{"compound": "ordered Al0.125In0.875", "space_group": "P-6m2, No. 187", "method": "HSE", "remark": "doubtful: it includes the strain energy of another functional's geometry", "energy of mixing from Al and In in the P63/mmc structure [meV/atom]": 62.02}